PBEsol gives germanium telluride (F-43m) a formation energy of 0.2 eV per atom. In the lab, GeTe (R3m) shows a formation enthalpy of -32.64 kJ/mol (298 K).

r2SCAN predicts that TlAlCl4 (I4/mcm) has a formation energy of -1.5 eV per atom.

r2SCAN predicts that Mn6ScGe6 (P6/mmm) (remark: doubtful: it includes the strain energy of another functional's geometry) has a formation energy of -0.3 eV per atom.

r2SCAN predicts that divanadium nitride (R-3m) has a formation energy of -1.0 eV per atom. As measured, V2N (P-31m) has a formation enthalpy of -264.5 kJ/mol (298 K).

SCAN predicts that CdHg4S5 (I-4m2) (remark: doubtful: it includes the strain energy of another functional's geometry) has a formation energy of -0.3 eV per atom.

r2SCAN predicts that BiTaK2O6 (P4/mmm) (remark: doubtful: it includes the strain energy of another functional's geometry) has a formation energy of -2.1 eV per atom.

PBEsol gives BiThSe (P4/nmm) a formation energy of -1.1 eV per atom.

optB88-vdW predicts that CoMn (Pmmn) (remark: doubtful: it includes the strain energy of another functional's geometry) has a formation energy of 0.0 eV per atom.

r2SCAN predicts that Ni3Co3Mg2C2 (P4mm) has a formation energy of -0.1 eV per atom.

rev-vdW-DF2 predicts that WSbCl (P-6m2) has a formation energy of 0.2 eV per atom.

PBE gives Cd3Sn5O8 (Fmm2) (remark: doubtful: it includes the strain energy of another functional's geometry) a formation energy of -1.1 eV per atom.

PBEsol predicts that KLuTe2 (I4/mcm) has a formation energy of -1.1 eV per atom.